{"formula": "A-La₂O₃", "xc": "r²SCAN", "shear modulus [GPa]": 43, "elastic modulus [GPa]": 115}
{"formula": "ZrTe", "sg": "P-6m2", "xc": "r²SCAN", "shear modulus [GPa]": 58, "elastic modulus [GPa]": 147}
{"formula": "Hf₄Ta₂AlC₅", "sg": "P6₃/mmc", "xc": "r²SCAN", "shear modulus [GPa]": 175, "elastic modulus [GPa]": 416}
{"formula": "SiO₂", "sg": "Pna2₁", "xc": "r²SCAN", "shear modulus [GPa]": 35, "elastic modulus [GPa]": 64, "experiment": "SiO2 (amorphous): Young's modulus = 72.4 GPa (fiber); SiO2 (amorphous, silica glass): shear modulus = 31.2 GPa"}
{"formula": "MnFe₆CoRhPt", "sg": "P4mm", "xc": "r²SCAN", "shear modulus [GPa]": 85, "elastic modulus [GPa]": 223}
{"formula": "TaNiAl", "sg": "Cmcm", "xc": "r²SCAN", "shear modulus [GPa]": 126, "elastic modulus [GPa]": 313}
{"formula": "Ti₄Tc₂O", "sg": "Fd3̄m", "xc": "r²SCAN", "shear modulus [GPa]": 88, "elastic modulus [GPa]": 230}
{"formula": "D011 NiAl₃", "xc": "GGA-PBEsol", "shear modulus [GPa]": 71, "elastic modulus [GPa]": 179, "experiment": "Young's modulus = 143 GPa"}
{"formula": "CaHfO₃", "sg": "R3̄", "xc": "r²SCAN", "shear modulus [GPa]": 65, "elastic modulus [GPa]": 170}
{"formula": "MgPdP", "sg": "F4̄3m", "xc": "r²SCAN", "shear modulus [GPa]": 28, "elastic modulus [GPa]": 76}
{"formula": "ScTi₃V₄Mo₄B₈C₄", "sg": "Amm2", "xc": "GGA-PBEsol", "shear modulus [GPa]": 182, "elastic modulus [GPa]": 448}
{"formula": "Tl2Ge2O7", "sg": "P21/c", "xc": "r²SCAN", "shear modulus [GPa]": 35, "elastic modulus [GPa]": 94}
{"formula": "Ta₄CN₃", "sg": "P6̄m2", "xc": "r²SCAN", "shear modulus [GPa]": 232, "elastic modulus [GPa]": 567}
{"formula": "DyCo₂SiB", "sg": "P4/mmm", "xc": "r²SCAN", "shear modulus [GPa]": 110, "elastic modulus [GPa]": 265}
{"formula": "Ruddlesden-Popper Ba2SnO4", "sg": "I4/mmm", "xc": "r²SCAN", "shear modulus [GPa]": 56, "elastic modulus [GPa]": 143}
{"formula": "Mn3Fe2CoNi3", "sg": "P4mm", "xc": "r²SCAN", "shear modulus [GPa]": 58, "elastic modulus [GPa]": 155}
{"formula": "Ta₃MoCo₂B₄", "sg": "Pmm2", "xc": "r²SCAN", "shear modulus [GPa]": 205, "elastic modulus [GPa]": 500}
{"formula": "In3ClF2", "sg": "P21/m", "xc": "r2SCAN+rVV10", "shear modulus [GPa]": 11, "elastic modulus [GPa]": 28}
{"formula": "Sc₃P", "sg": "Cmcm", "xc": "GGA-PBEsol", "shear modulus [GPa]": 50, "elastic modulus [GPa]": 125}
{"formula": "MnTi3N4", "sg": "Pm-3m", "xc": "r²SCAN", "shear modulus [GPa]": 181, "elastic modulus [GPa]": 442}
{"formula": "Hf₂Os₃Ge", "sg": "R3̄m", "xc": "r²SCAN", "shear modulus [GPa]": 77, "elastic modulus [GPa]": 210}
{"formula": "ordered ZnTe₀.₁₂₅Se₀.₂₅S₀.₆₂₅", "sg": "C2", "xc": "r²SCAN", "shear modulus [GPa]": 33, "elastic modulus [GPa]": 85}
{"formula": "PbHfO4", "sg": "Pnc2", "xc": "r²SCAN", "shear modulus [GPa]": 63, "elastic modulus [GPa]": 166}
{"formula": "Zr2Te", "sg": "P63/mmc", "xc": "r²SCAN", "shear modulus [GPa]": 55, "elastic modulus [GPa]": 139}